Computed values

monazite NdPO4 by r2SCAN meta-GGA → electron density of states mass 1.8 m_e, effective density of conduction states at 300 K 6e+19 per cm³, distance to the next conduction band 0.00 eV, hole mass 4.4 m_e, hole density of states mass 4.8 m_e, effective density of valence states at 300 K 2.6e+20 per cm³
LaCu4Ga (F-43m, #216) by r2SCAN meta-GGA → electron density of states mass 1.2 m_e, effective density of conduction states at 300 K 3.3e+19 per cm³, distance to the next conduction band 0.00 eV, hole mass 0.61 m_e, hole density of states mass 2.1 m_e, effective density of valence states at 300 K 7.7e+19 per cm³
Zn3AsBr3 (Pm, #6) by r2SCAN+rVV10 → electron density of states mass 0.22 m_e, effective density of conduction states at 300 K 2.6e+18 per cm³, distance to the next conduction band 0.73 eV, hole mass 0.39 m_e, hole density of states mass 0.89 m_e, effective density of valence states at 300 K 2.1e+19 per cm³
FrH2Cl (Pmmn) by r2SCAN+rVV10 → electron density of states mass 0.53 m_e, effective density of conduction states at 300 K 9.6e+18 per cm³, distance to the next conduction band 0.26 eV, hole mass 2.0 m_e, hole density of states mass 6.5 m_e, effective density of valence states at 300 K 4.2e+20 per cm³
Ba2LaBiO6 (I4/m, #87) by r2SCAN meta-GGA → electron density of states mass 0.77 m_e, effective density of conduction states at 300 K 1.7e+19 per cm³, distance to the next conduction band 3.35 eV, hole mass 1.9 m_e, hole density of states mass 5.5 m_e, effective density of valence states at 300 K 3.3e+20 per cm³
C6H16Cl2N12O (Cmc21, #36) by r2SCAN+rVV10 → electron density of states mass 3.6 m_e, effective density of conduction states at 300 K 1.7e+20 per cm³, distance to the next conduction band 0.00 eV, hole mass 15 m_e, hole density of states mass 15 m_e, effective density of valence states at 300 K 1.4e+21 per cm³
ordered MgTe0.5S0.5 (I-42d, #122) by r2SCAN+rVV10 → electron density of states mass 0.27 m_e, effective density of conduction states at 300 K 3.5e+18 per cm³, distance to the next conduction band 0.00 eV, hole mass 3.2 m_e, hole density of states mass 4.8 m_e, effective density of valence states at 300 K 2.7e+20 per cm³
Ba4CaCu2O6(CO3) (Amm2, #38) by r2SCAN meta-GGA (remark: Its Cu is formally divalent, but has no moment here. Opposed spins weren't tried, and may lie lower and have a far wider gap, so this state and its values may be false) → electron density of states mass 2.1 m_e, effective density of conduction states at 300 K 7.5e+19 per cm³, distance to the next conduction band 2.50 eV, hole mass 5.1 m_e, hole density of states mass 6.1 m_e, effective density of valence states at 300 K 3.8e+20 per cm³
KCaMnCl5 (C2/c, #15) by r2SCAN+U+rVV10 → electron density of states mass 0.62 m_e, effective density of conduction states at 300 K 1.2e+19 per cm³, distance to the next conduction band of its spin 0.02 eV, distance to the conduction bottom of the other spin 0.09 eV, hole mass 3.0 m_e, hole density of states mass 1.7 m_e
NaBa4Bi3O12 (Im-3m, #229) by r2SCAN meta-GGA → electron density of states mass 0.33 m_e, effective density of conduction states at 300 K 4.7e+18 per cm³, distance to the next conduction band 3.45 eV, hole mass 2.5 m_e, hole density of states mass 7.0 m_e, effective density of valence states at 300 K 4.6e+20 per cm³
C2H12Br4HgN6 (C2/c, #15) by r2SCAN+rVV10 → electron density of states mass 0.95 m_e, effective density of conduction states at 300 K 2.3e+19 per cm³, distance to the next conduction band 0.20 eV, hole mass 5.0 m_e, hole density of states mass 4.1 m_e, effective density of valence states at 300 K 2.1e+20 per cm³
CsOH·2H2O (Pca21, #29) by r2SCAN meta-GGA → electron density of states mass 0.44 m_e, effective density of conduction states at 300 K 7.4e+18 per cm³, distance to the next conduction band 0.85 eV, hole mass 41 m_e, hole density of states mass 22 m_e, effective density of valence states at 300 K 2.6e+21 per cm³